Simulation summary

DFT (r2SCAN) run on Ag2Pt5Mg (No. 139), (100) slab, t_film = 9.8 Å finished: work function Φ = 4.89 eV
v2-sregTM run on SrCuRhSb2 (P4/nmm), (100) surface, 9.1 Å film finished: work function Φ = 4.02 eV
hybrid DFT (HSE06) run on AgHfSc (No. 62), (001) slab, t_film = 12.0 Å finished: work function Φ = 3.72 eV
r2SCAN+SOC run on GaZn2Au (No. 123), (110) slab, t_film = 7.4 Å (remark: doubtful) finished: work function Φ = 4.46 eV
hybrid DFT (HSE06) run on Al2NiPt (No. 225), (110) slab, t_film = 10.5 Å finished: work function Φ = 4.85 eV
DFT (PBEsol) run on ZrNiBi (F-43m), (110) surface, 8.8 Å film finished: work function Φ = 4.12 eV
DFT (r2SCAN) run on AlCu2Zr5 (No. 139), (100) slab, t_film = 4.3 Å finished: work function Φ = 3.51 eV
SG4 run on Zr2HfS3Se3, Cl_S center in a sheet, 1 of 12 replaced (remark: doubtful) finished: work function Φ = 4.90 eV
r2SCAN+SOC run on BiSnInMg (No. 99), (110) slab, t_film = 14.6 Å finished: work function Φ = 3.95 eV
r2SCAN+D3(BJ) run on Cu2PdSc4Mg (No. 166), (11-20) slab, t_film = 7.0 Å finished: work function Φ = 3.67 eV
WC run on AuFeSb4 (No. 10), (110) slab, t_film = 12.5 Å (remark: doubtful) finished: work function Φ = 4.64 eV
hybrid DFT (HSE06) run on FeRuZrSc (No. 216), (110) slab, t_film = 4.5 Å finished: work function Φ = 3.71 eV
DFT (PBEsol) run on SrAg2In5 (Immm), (010) surface, 12.2 Å film finished: work function Φ = 4.02 eV
DFT (r2SCAN) run on Mg5Y (P4/mmm), (101) surface, 10.0 Å film finished: work function Φ = 3.65 eV
N12 run on TiRh8 (I4/mmm), (110) surface, 17.1 Å film finished: work function Φ = 4.58 eV
DFT (PBEsol) run on Pt2LaGe (No. 62), (110) slab, t_film = 7.7 Å finished: work function Φ = 3.79 eV
hybrid DFT (HSE06) run on BiSr2F2 (No. 139), (101) slab, t_film = 11.6 Å (remark: doubtful) finished: work function Φ = 1.89 eV
DFT (r2SCAN) run on Bi3Sn2Au4 (No. 12), (100) slab, t_film = 11.8 Å finished: work function Φ = 4.27 eV
hybrid DFT (HSE06) run on ZnRhCa (No. 62), (110) slab, t_film = 11.1 Å finished: work function Φ = 3.13 eV
DFT (LDA) run on Sn2NiLa6 (No. 225), (111) slab, t_film = 17.6 Å finished: work function Φ = 3.04 eV
hybrid DFT (HSE06) run on ZnAu4Ge (No. 70), (010) slab, t_film = 6.7 Å finished: work function Φ = 4.78 eV
MS-PBEl run on InIr (No. 12), (100) slab, t_film = 6.5 Å (remark: doubtful: the cells may differ in a second way, such as a distortion that only some of them made, so their differences needn't come from the stated change) finished: work function Φ = 4.00 eV
vdW-DF3-opt2 run on MoW2Nb2 (No. 42), (110) slab, t_film = 9.1 Å finished: work function Φ = 4.27 eV
DFT (r2SCAN) run on Pd3Ge4 (No. 166), (11-20) slab, t_film = 3.9 Å finished: work function Φ = 4.85 eV
DFT (PBEsol) run on TiZr2C2 (No. 12), (010) slab, t_film = 4.7 Å finished: work function Φ = 3.58 eV
r2SCAN+rVV10 run on Ta3Ru4Al (R-3m), (11-20) surface, 6.6 Å film finished: work function Φ = 4.77 eV
DFT (r2SCAN) run on AgNiPt2, slab model of the (11-20) surface, around 8 angstroms thick, outermost silver swapped out for zinc (remark: doubtful) finished: work function Φ = 4.66 eV
v2-sregTM run on cementite-type Cr3C, (010) slab, t_film = 16.5 Å finished: work function Φ = 4.27 eV
HSEsol run on Hg5Mn2 (No. 127), (100) slab, t_film = 9.7 Å finished: work function Φ = 4.10 eV
DFT (r2SCAN) run on Mn3Ni (I4/mmm), (100) surface, 3.5 Å film finished: work function Φ = 3.71 eV
r2SCAN+SOC run on Sn6PtSr2 (No. 164), (10-10) slab, t_film = 11.6 Å finished: work function Φ = 3.18 eV
hybrid DFT (HSE06) run on MoWTa3 (No. 12), (001) slab, t_film = 11.1 Å finished: work function Φ = 4.06 eV